Simulation summary

reaction 2 Ta(CH3O)5(g) + 11 [Al(CH3)2Cl]2(g) → Ta2Al(s) + 10 Al(CH3O)(CH3)2(g) + 11 Al(CH3)Cl2(g) + 13 CH3(g); CCSD(T) with measured sublimation enthalpies and rev-vdW-DF2's formation energy of the solid; enthalpy of reaction at 298 K: 36.38 eV